crystal & symmetry & system & functional & remark & result \\
\hline
niobium chromium tantalum carbide NbCr$_2$Ta$_3$C$_6$ & P3 & - & GGA-PBEsol & - & density of states within about 0.4 eV of the Fermi level 0.473 states/eV per atom \\
PtSSe & P3m1 & under uniaxial strain of -2% in the [1-100] direction & PBE+D3(BJ) & - & density of states within about 0.4 eV of the Fermi level 0.210 states/eV per atom; energy relative to the unstrained cell 3.372 meV/atom; uniaxial stress, positive in tension -2.908 GPa \\
barium tantalum hafnium oxide Ba$_3$TaHf$_2$O$_9$ & P4/mmm & in the unit cell of Ba$_3$TaTi$_2$O$_9$ & GGA-PBE & doubtful & density of states within about 0.4 eV of the Fermi level 0.136 states/eV per atom \\
delta-MoN & P63mc & -3% uniaxial strain along [0001], other dimensions held & r²SCAN+D3(BJ)-ATM & doubtful: the average over energy may be far from the value at the Fermi level itself, and can even change the other way & density of states within about 0.4 eV of the Fermi level 0.344 states/eV per atom \\
AuPdSn$_2$ intermetallic & P-31m & at 6 gigapascals & WC & doubtful & density of states within about 0.4 eV of the Fermi level 0.332 states/eV per atom \\
niobium tungsten molybdenum selenide NbW$_2$MoSe$_8$ & P3m1 & (0001) in-plane biaxial strain of -3.6%, no out-of-plane cell relaxation & GFN1-xTB (tight binding) & - & density of states within about 0.4 eV of the Fermi level 0.320 states/eV per atom; energy relative to the unstrained cell 27.21 meV/atom; mean in-plane stress, positive in tension -6.803 GPa \\
NbS2 & Pa-3 & at 8 GPa & GGA-PBEsol & - & density of states within about 0.4 eV of the Fermi level 0.846 states/eV per atom \\
Pt$_3$TiSe$_4$Te$_4$ & P3m1 & - & r²SCAN & - & density of states within about 0.4 eV of the Fermi level 0.305 states/eV per atom \\
Si8C5Ge3 & Cm & - & PW91 & - & density of states within about 0.4 eV of the Fermi level 0.105 states/eV per atom \\
PbSi5C3Ge3 & P3m1 & - & r²SCAN & - & density of states within about 0.4 eV of the Fermi level 0.262 states/eV per atom \\
TiIrSi & Pnma & +3.6% uniaxial strain along [010], other dimensions held & GGA-PBEsol & - & density of states within about 0.4 eV of the Fermi level 0.670 states/eV per atom; energy relative to the unstrained cell 18.40 meV/atom; uniaxial stress, positive in tension 11.36 GPa \\
cobalt palladium silicide CoPdSi$_4$ & R-3m & - & GGA-PBEsol & - & density of states within about 0.4 eV of the Fermi level 0.227 states/eV per atom \\